Computed values

- gaseous SnCl3(OH), name: trichloro(hydroxo)tin: binary-encounter-Bethe (BEB) theory on G0W0 levels//ωB97X-D3(BJ) (remark: not checked against measurements) electron energy at the peak of the ionisation cross section 72 eV
- SiH3Cl* → SiH3* + Cl* on I-precovered, Si-terminated TaSi2(10-12) (6.5 I/nm²), 1.53 nm² surface supercell: RPBE//rev-vdW-DF2 (remark: not checked against measurements; the surface itself rearranges; an adsorbed state may be short-lived; the layer rearranges into a higher form than its reference, and a lower one may exist; the search may have missed a lower arrangement of the layer) reaction energy at infinite separation of the adsorbed species 2.07 eV
- O vacancy near the interface of SiO2 on Si0.75Ge0.25(001) at its own lattice constant, interface 1, depth 3.1 Å into a-SiO2, 2 silicon neighbors: TASK (remark: one site in one model; one charge is only metastable; the same calculation in HSE06 missed its lab check) ε(+1/0) − E_VBM, Si0.75Ge0.25 -2.66 eV
- V_O+H+F near the interface of amorphous HfO2 on amorphous InGaZnO4, z = 5.7 Å into amorphous HfO2, with z = 0 at interface 1: r2SCAN (remark: one site in one model; shallow levels aren't counted) thermodynamically stable charge state for all Fermi levels in the gap of amorphous InGaZnO4 2 e
- reaction AlH3(N(CH3)3)* → AlH2(N(CH3)3)* + H* on Al-terminated θ-CuAl2(001) precovered with 21.9 Cu per nm², 1.46 nm² surface supercell: harmonic transition-state theory on optB88-vdW//rev-vdW-DF2 (remark: the same calculation in rev-vdW-DF2 missed its lab check on clean surfaces' barriers; the surface itself rearranges; the layer rearranges into a lower form than its reference; an adsorbed state may be short-lived; it may split as it lands; the layer has a lower arrangement that the search missed; counts from the reactant's rearranged layer; the layer is metastable; may be too fast, as any rise to the separated fragments isn't counted) log₁₀ of the forward rate constant kf (s⁻¹) at 200 °C 12.3, log₁₀ of the forward rate constant kf (s⁻¹) at 300 °C 12.4, log₁₀ of the forward rate constant kf (s⁻¹) at 400 °C 12.5
- orthorhombic TiSi2 (Cmcm), point defect Bi_{Si}, most stable of the symmetry-inequivalent sites: RPBE on r2SCAN geometries (remark: not checked against measurements) solution energy of Bi relative to bulk Bi and bulk Si 2.93 eV
- amorphous ternary oxide containing gallium and zinc in a mole ratio of 5 to 1, Ga atom (with a share of the trapped electrons; neighbours O at 1.85, 1.89 and 1.94 Å; nearest metal Ga at 2.42 Å; 1.59 Å from the defect) at an O vacancy holding one H (charge -1; as H on metal; the missing O was bonded to 2 Ga and 1 Zn; nearest metals Ga at 1.6 Å, Ga at 1.6 Å, Zn at 2.3 Å, Ga at 2.9 Å and Ga at 3.1 Å): HSE06 ΔSCF on r2SCAN geometries (remark: not checked against measurements; a learned potential made the glass; metals trap two of the electrons; without the cell's charged background, about 0.2 eV higher per unit of positive charge) Ga 2p binding energy relative to the average for gallium in the defect-free film -0.39 eV
- Ge(100)-(2×1):H (one H per dimer atom) with 0.8 O per nm² adsorbed, removal of one surface atom as Ge(g), surface unit cell of 1.28 nm²: RPBE//r2SCAN+rVV10 (remark: not checked against measurements; an upper bound) minimum removal energy over the sites sampled, any ligands coming from the surface 4.18 eV
- tetragonal ordered In0.5Al0.5P (P-4m2), point defect Be_{In}: DD-RSH-CAM + a hydrogenic model with r2SCAN's band mass (remark: this method missed its lab check) (-/0) defect level above the top of the valence band 0.06 eV, (-/0) defect level below the bottom of the conduction band 2.32 eV
- amorphous oxide with a metal composition of In:Ga:Zn = 1:1:2, O atom (bonded to 2 In and 2 Zn; 3.78 Å from the defect) at interstitial H (charge -1; as a hydroxyl; nearest metals Zn at 2.5 Å, Zn at 2.5 Å, Zn at 2.7 Å, Ga at 2.8 Å and In at 3.1 Å): r2SCAN (remark: such values missed their lab check; a learned potential made the glass; it may ionize in a larger cell; metals trap two of the electrons, and in HSE06 such forms are almost never as stable as charge +1; includes a lasting rearrangement of the glass) oxygen-17 quadrupolar coupling C_Q -2.08 MHz, EFG asymmetry parameter η 0.65
- F at an interstitial site in amorphous Ga-Zn oxide (Ga:Zn = 1:5 at. ratio), mean across sites: HISS + transition-state theory with r2SCAN prefactors (remark: a learned potential made the glass; not checked against measurements; a lower hop is often missed; one hop doesn't show how mobile it is) log10 ν for the lowest-barrier F move to another site, ν in s⁻¹, q = -1, at 100 °C 1.1, log10 ν for the lowest-barrier F move to another site, ν in s⁻¹, q = -1, at 250 °C 4.4, log10 ν for the lowest-barrier F move to another site, ν in s⁻¹, q = -1, at 400 °C 6.2
- alpha-Al2O3 (R-3c), F on O's site next to Zr on Al's site, charge +1, spin 1/2, about C1 symmetry, nucleus: Zr with 5 O at 1.99 to 2.16 Å and 1 F at 2.12 Å, part of the defect and with the most spin: DD-PBE0 on HSE06 geometries net unpaired spin inside the atomic Voronoi polyhedron 0.685 electrons
- HfO2 on GaN(0001), Hf atom (bonded to 7 O at 1.96 to 2.69 Å; 2.3 Å from the defect's centre; 2.0 Å into the amorphous HfO2 from the interface at the Ga face (0001) of GaN) at an O vacancy (charge +2; 2.5 Å into the amorphous HfO2 from the interface at the Ga face (0001) of GaN) in a stack: PBEsol ΔSCF on HSE06 geometries (remark: atoms' shifts narrowly missed their lab check; one small model of the interface; the frozen core made Hf's shifts 21% too large in test molecules) XPS binding-energy shift of Hf 4f from the same atom's defect-free value 0.75 eV, Hf 4f ΔBE, initial-state part (with defect minus without, same atom) 0.80 eV, core-hole screening contribution to the Hf 4f shift with respect to the same atom in the absence of the defect -0.05 eV
- hexagonal Ti2AlC (P63/mmc), point defect Cr_{Al}: optB86b-vdW on r2SCAN geometries (remark: not checked against measurements) solution energy of Cr relative to bulk Cr and bulk Al 2.35 eV
- F-terminated Si(100)-(2×1) (one F per dimer atom), C atom (bonded to 3 H and N; C-N 1.45 Å; one of 6 alike) of intact adsorbed Sn(NMe2)4, 0.85 nm⁻² coverage: r2SCAN+rVV10 (remark: at best metastable, as a reacted form is lower) d_min(C–H) 1.09 Å, longest C-H bond distance 1.10 Å, height above the topmost non-hydrogen atom of the adsorbate-free surface 3.8 Å
- HCHO on clean monoclinic ZrO2(-111), adsorbed without dissociation, 0.75/nm²: r2SCAN+rVV10 (remark: a bond of the surface opens) shortest O-Zr bond length between adsorbate and surface 1.98 Å, shortest C-O bond length between adsorbate and surface 1.44 Å, largest Δd(C-O) on adsorption 0.162 Å, largest Δd(C-H) on adsorption -0.012 Å